Calculated properties

zincite (OZn), (Si_Zn–V_Zn) defect complex, net charge 0 e by r2SCAN meta-GGA (remark: such values missed their lab check, which had only other elements) -> initial-state Zn 2p binding-energy shift from the perfect crystal (one atom 2.7 Å from the defect's centre, the lower in value of 2 sorts there) 0.11 eV, initial-state Zn 2p binding-energy shift from the perfect crystal (one atom 2.7 Å from the defect's centre, the higher in value of 2 sorts there) 0.19 eV, initial-state Zn 2p binding-energy shift from the perfect crystal (one atom 2.8 Å from the defect's centre) 0.13 eV, initial-state Zn 2p binding-energy shift from the perfect crystal (mean over 2 atoms 3.6 Å from the defect's centre) -0.34 eV, initial-state Zn 2p binding-energy shift from the perfect crystal (mean over 2 atoms 4.2 Å from the defect's centre) -0.39 eV, initial-state Zn 2p binding-energy shift from the perfect crystal (one atom 4.3 Å from the defect's centre, the lower in value of 2 sorts there) -0.39 eV